Crystal & Symmetry & Case & Method & Result \\
\hline
In$_{5}$AlAs$_{2}$P$_{4}$ & #1 & - & r2SCANh & theoretical bandgap 1.67 eV \\
Hf$_{2}$Ti$_{3}$Nb$_{3}$C$_{4}$ & #156 & neutral missing Hf atom (v$_{Hf}$) (next to 6 Hf, 3 Nb and 3 Ti), 48 atoms per supercell & HSE & DOS within ~0.4 eV of E$_{F}$ 0.453 states/eV per atom \\